Calculated properties

When a Br atom (bonded to 3 Ru of the surface; one of 2 alike) of reacted Br2 (split into 2 × Br (on Ru)) on bare Ru(0001) (coverage 0.99 per nm²) is calculated with RPBE ΔSCF on r2SCAN+rVV10 geometries (remark: other products may be lower), the Br 3d5/2 XPS peak position on a Fermi-referenced binding-energy scale calibrated with one measured line is 69.39 eV. When Hf0.5Zr0.5O2, o-phase, Pbca, antipolar (coherent with the (001) plane of the polar phase at -2% biaxial strain, in its own most stable orientation, one SQS supercell (Hf16Zr16O64)) is calculated with HSE06 on r2SCAN+rVV10 geometries (remark: not checked against measurements), the film energy relative to the polar orthorhombic phase (Pca2_1) film is -44.2 meV per formula unit. We ran optB88-vdW//r2SCAN+rVV10 on the reaction C6H5* + H2 → C6H6 + H* at a full inhibitor layer of benzenethiol (bound by PhSH → C6H5* + S* + ½ H2; 2.0 per nm²) on clean Mo(110) surface (A = 1.54 nm² per cell) (remark: r2SCAN+rVV10 missed its lab check on layers' densities and losses; a lower path may exist; the saddle may be that of another motion) and found that its activation barrier relative to the adsorbed state is 0.29 eV, its apparent activation energy relative to the separated reactants is 0.20 eV and its highest energy barrier from a minimum lying on the path itself is 0.76 eV. When wurtzite Al0.83Sc0.17N doped with 8.33% Y on the cation sites (stress-free, Al36Sc8Y4N48 SQS supercell, one configuration) is calculated with DFT-PBEsol, the ε_11^S (static, ⊥ c) is 9.81 and the static dielectric constant along c at fixed strain is 12.99. We ran ωB97M-V//ωB97X-D3(BJ) on the gas-phase ion-pair formation e⁻ + InMe(dmp) → InMe⁻ + dmp⁺ (rearranged) + e⁻ (dmp: 3-dimethylaminopropyl) (remark: not checked against measurements) and found that its thermochemical reaction threshold ΔE(0 K) is 6.38 eV. We ran DFT-r2SCAN on a substitutional nitrogen impurity (N_O) in an amorphous oxide of In and Zn in the atomic ratio 5:1 (total charge 0, r(N–In) = 2.15 Å, 2.21 Å, 2.23 Å) (remark: a learned potential made the glass) and found that its net atomic charge of that N from Bader analysis is -1.14 e. We ran r2SCAN-D4//ωB97X-D3(BJ) on the gas-phase dissociative electron attachment e⁻ + SnMe3(CH2tBu) → SnMe2(CH2tBu) + CH3⁻ (remark: not checked against measurements) and found that its thermochemical reaction threshold ΔE(0 K) is 2.79 eV. When Ba-doped antipolar orthorhombic Pbca ZrO2 with 3.12% Ba on the cation sites and 1.56% charge-compensating O vacancies on the O sites (coherent with the (001) plane of the polar phase at -2% biaxial strain, in its own most stable orientation, one SQS supercell (Zr31BaO63)) is calculated with r2SCAN+rVV10, the average Bader charge per Ba atom is 1.54 e, the average Bader charge per Zr atom is 2.68 e and the average Bader charge per O atom is -1.34 e. When Co solute in TaSi2 (P6222, no. 180) (Δμ_i ≤ 0 and vacancy E_f ≥ 0 as the only bounds on the rich limits, no limits from other compounds) is calculated with optB86b-vdW on r2SCAN geometries (remark: the same calculation in r2SCAN missed its lab check; this route is in doubt), the equilibrium activation energy for diffusion by the Ta vacancy mechanism, relative to its most stable site (Ta-rich limit) is 9.69 eV and the equilibrium activation energy for diffusion by the Ta vacancy mechanism, relative to its most stable site (Si-rich limit) is 6.61 eV. When the reaction Si-H* + SiHCl3 → Si-Cl* + SiH2Cl2 (ligand's swap with surface hydrogen) on H-terminated Si(100)-(2×1) with one H per dimer atom (in-plane supercell area of 1.18 nm²) is calculated with HSE06-D3(BJ)//r2SCAN+rVV10 (remark: its k-points omit Γ, so the gap may be too wide), the vacuum-referenced LUMO level of the slab after the step and desorption of any gaseous product is -3.61 eV. We ran DFT-HSE06 on the Mg_Si–N_O center in α-quartz SiO2 (charge 0, spin 1/2, about C1 symmetry, nucleus: Si with 3 O at 1.59 to 1.62 Å and 1 N at 1.79 Å, 1.79 Å from the atom with the most spin) and found that its net spin within the atom's Voronoi cell is 0.012 electrons, its PAW-sphere s spin population of the atom is -0.004 electrons, its l = 1 component of the spin population in the atom's PAW sphere is -0.003 electrons and its integrated d spin density inside the atomic PAW sphere is 0.006 electrons. When a free-standing (001) film of 3 cation layers cut from polar orthorhombic (Pca21) ZrO2 (polar axis c, with 1 × (F⁻ added on the positive face and O replaced by F on the negative face) per 27 Å² cell) is calculated with one-shot HSE06 on r2SCAN+rVV10 orbitals and geometries (remark: not checked against measurements; rough, as the bare film leaves this phase), the reaction energy per pair of surface charges added to the bare film, consuming HF and releasing H2O (negative = favorable) is -1.086 eV. We ran ωB97X-D3(BJ) on gaseous GaH3(OH2) (name: aquatrihydridogallium) and found that its largest hydrogen–gallium–oxygen bond angle is 100 deg. We ran HSE06-D3(BJ)//r2SCAN+rVV10 on the reaction Ga(NMe2)* + F* + HNMe2(g) → Ga(NMe2)2* + HF(g) at a top Ga atom (originally bonded to 3 F and 2 O) on fluorinated β-Ga2O3(010), with 11.6 F per nm² (1.37 nm² cell) (remark: not checked against measurements; a state may be metastable; the surface is metastable, as it has a lower form) and found that its ligand uptake energy (negative = exothermic) is 0.42 eV. When surface decomposition of CHCHCH* to CHCHC* + H* on the Si termination of tetragonal-phase WSi2(112) is calculated with RPBE//rev-vdW-DF2, the activation energy from the adsorbed reactant is 0.87 eV. We ran B2GP-PLYP-D3(BJ)//ωB97X-D3(BJ) on the gas-phase reaction e + BFI2 → BI2 + F⁺ + 2e (remark: not checked against measurements) and found that its thermochemical reaction threshold ΔE(0 K) is 24.20 eV. When the wet-etch step in which aqueous OH⁻ breaks the Si(OH)-Si bond at a Si(111)-like corner of the H-capped Si10 cage (3 extra explicit H2O, [etchant] = 1 M, direct route, no adduct) is calculated with ωB97M-V/SMD//B3LYP-D4 (remark: this method missed its lab check; a lower path may exist), the gas-phase electronic term ΔE‡_gas of the Gibbs energy of activation at 25 °C is 71.4 kJ mol⁻¹, the implicit-solvent correction to the activation free energy at 25 °C is 6.6 kJ mol⁻¹, the zero-point correction to the Gibbs free energy barrier at 25 °C is -6.8 kJ mol⁻¹, the thermal enthalpy contribution to ΔG‡ at 25 °C is -4.7 kJ mol⁻¹ and the −TΔS‡ at 25 °C is 13.9 kJ mol⁻¹. We ran ωB97M-V/C-PCM//B3LYP-D4 with no outer waters on the aqueous equilibrium [HfCl(H2O)7]³⁺ + Cl⁻ ⇌ [HfCl2(H2O)5]²⁺ + 2 H2O (remark: the same calculation in ωB97M-V/SMD missed its lab check) and found that its log10 of the association constant at 25 °C is 9.4. We ran r2SCAN+rVV10 on rescaled rev-vdW-DF2 geometries on substitutional Pt at the Si site 5.0 Å below the Ni/Si-terminated NiSi(010) surface (shortest axis b, longest axis c) (remark: the same calculation in rev-vdW-DF2 missed its lab check on pure metals) and found that its formation energy of substitutional Pt on the Si site (referenced to the elemental solids) is 1.61 eV. We ran ωB97M-V//ωB97X-D3(BJ) on the gas-phase unimolecular decomposition of the ZrF(OH)2 cation to Zr(OH)2 + F⁺ (remark: not checked against measurements; a ground state's spin is unsure) and found that its dissociation energy D_0 is 17.64 eV. We ran DFT-PBEsol on monoclinic HfO2 (space group P21/c) with cerium at a cation fraction of 12.5% filling one adjacent cation plane after another, the planes being normal to the polar phase's a axis (no applied stress or strain, modeled with a Hf28Ce4O64 cell) (remark: not checked against measurements) and found that its calculated energy gap (counting any defect levels) is 2.04 eV. We ran rev-vdW-DF2 on the reaction ScCp2* + AlH(CH3)2Cl* → Sc(CH3)Cp2* + AlH(CH3)Cl* on Al/Sc-terminated Al3Sc(111) (remark: this method puts whole depositions too far uphill) and found that its reaction energy for separately adsorbed reactants and products is 0.24 eV. When a Zn atom (bonded to 4 O; 3.02 Å from the defect) at interstitial H (charge -1; as H on metal; nearest metals Zn at 1.6 Å, Zn at 1.7 Å, Zn at 2.7 Å, Zn at 3.0 Å and Zn at 3.0 Å) in a-InGaZnO (In:Ga:Zn = 1:3:6) is calculated with DFT-r2SCAN (remark: such values missed their lab check; a learned potential made the glass; usually not the lowest form at this charge; the sign means little, as η is near 1), the ⁶⁷Zn quadrupolar coupling constant C_Q is -26.8 MHz and the asymmetry parameter η of the electric field gradient tensor is 0.94. When cation-anion co-doped m-Hf0.5Zr0.5O2 (P21/c), La on 6.25% of cation sites, F on 3.12% of anion sites (stress-free, Hf15Zr15La2O62F2 SQS supercell, one configuration) is calculated with DFT-r2SCAN, the mean static relative permittivity at constant strain is 19.9, the minimum principal static dielectric constant (clamped, constant strain) is 16.6, the second-largest principal static permittivity at constant strain is 20.4 and the maximum principal static dielectric constant, strain-clamped is 22.6.